Simulation summary

Rb₂ScInI₄Br₂ (P1̄) / r2SCAN+D3(BJ)-ATM+SOC / excess enthalpy over a mechanical mixture of R3̄ Rb₂ScInI₆ and R3̄ Rb₂ScInBr₆ -9.090 meV per atom